formula; space group; theory; energy of mixing ΔE_mix (reference states: AlN and ScN, both in space group F-43m) [meV/atom]
ordered Sc0.5Al0.5N; P-4m2; r2SCAN+rVV10; 110.6